Q: What does r2SCAN+rVV10 give for Eu2I3Cl [Pmc21] (remark: the magnetic order is undecided)?
A: The net spin moment is 2.33 Bohr magnetons per atom.

Task: estimate the r2SCAN+rVV10 result for KSbS$_3$ [C2/c, no. 15].
Answer: density 2.87 g/cc and cohesive energy E$_c$ 3.15 eV per atom

Q: What does DFT (PBE) give for AuBO$_2$ [R32, no. 155]?
A: The density is 2.86 g/cc, the ΔE vs. competing phases is 142 meV atom⁻¹ and the cohesive energy E$_c$ is 5.24 eV per atom.

Task: estimate the DFT (PBEsol) result for Sn$_3$Cu$_{10}$Pd$_5$ [I4mm, no. 107].
Answer: net spin moment 0.00 Bohr magnetons per atom

Q: What does HSEsol give for InMg$_2$AgTe$_4$ [P-42m, no. 111]?
A: The atomic volume is 32.9 Å3/atom.

Task: estimate the r2SCAN meta-GGA result for AgFe3CrSe5 [Cm].
Answer: atomic volume 22.0 Å3/atom

Task: estimate the r2SCAN with spin-orbit coupling in second variation result for CrRb$_3$I$_5$Cl [Amm2, no. 38].
Answer: orbital moment m$_L$ of the most magnetic atom calculated with r²SCAN 0.070 μB

Q: What does HSE06 hybrid DFT give for PaBa$_2$P$_3$ [C2/m, no. 12]?
A: The theoretical band gap is 1.16 eV.

Q: What does DFT (PBE) give for ordered GeTe$_{0.5}$Se$_{0.5}$ [R3m, no. 160]?
A: The theoretical band gap is 0.53 eV.

Task: estimate the r2SCAN+U result for FeLaBaO$_3$ [R-3m, no. 166].
Answer: formation enthalpy -2.58 eV per atom

Task: estimate the r2SCAN+rVV10 result for PdCsBr$_3$ [Pm-3m, no. 221].
Answer: net spin moment 0.00 Bohr magnetons per atom

Q: What does r2SCAN meta-GGA give for NiMnCr2O6 [R3]?
A: The density is 5.49 g/cc, the ΔE vs. competing phases is 23 meV atom⁻¹ and the cohesive energy E$_c$ is 5.26 eV per atom.

Task: estimate the r2SCAN+U result for Cs$_3$NiO$_5$C [P-1, no. 2].
Answer: density 3.93 g/cc and ΔE vs. competing phases 42 meV atom⁻¹

Q: What does r2SCAN+rVV10 give for rubidium hexaiodotellurate(IV) (Rb$_2$TeI$_6$) [Fm-3m, no. 225]?
A: The theoretical direct gap E$_g$^dir is 1.77 eV.

Q: What does r2SCAN meta-GGA give for Sc$_2$Ca$_{15}$P$_3$ [R-3m, no. 166]?
A: The formation enthalpy is -0.47 eV per atom.

Task: estimate the r2SCAN meta-GGA result for WTiC$_2$ [P6$_3$/mmc, no. 194].
Answer: atomic volume 10.1 Å3/atom